When Pt at a substitutional site complexed with a Na interstitial (Pt_{Si}–Na_{i}) in Si-I is calculated with HSE (remark: shallow levels aren't counted), the highest stable charge is 2 e and the lowest stable charge is -1 e.

We ran HSE on Cu incorporated on the Be sublattice (Cu_{Be}) in BeCN2 (I-42d, #122) and found that its transition level above valence band (+1/0) is 0.12 eV, its transition level below conduction band (+1/0) is 5.69 eV, its transition level above valence band (0/-1) is 2.23 eV and its transition level below conduction band (0/-1) is 3.57 eV.

We ran r²SCAN on the (0001) surface of ZnIrF6 (R-3) (ending in half a plane of Zn over 3 F) and found that its surface energy is 0.56 J/m2.

We ran r²SCAN on the (201) surface of Sc4SeS3 (Cmmm) (ending in Sc over Sc2SeS3) and found that its work function is 2.73 eV.